Computed values

Σ15 (5-12)[11-2] symmetric tilt grain boundary in fcc Cu by r2SCAN meta-GGA (remark: this method missed its lab check) → grain boundary energy 0.945 J/m², excess volume per area 0.31 Å
gas-phase reaction Sb(iBu)3 → SbH(iBu)2 + Me2C=CH2 by transition-state theory on ωB97M(2)//PBE0-D3(BJ) (remark: not checked against measurements) → log10 of the high-pressure rate constant in s⁻¹ (200 °C) -15.4, log10 of the high-pressure rate constant in s⁻¹ (300 °C) -10.2, log10 of the high-pressure rate constant in s⁻¹ (400 °C) -6.6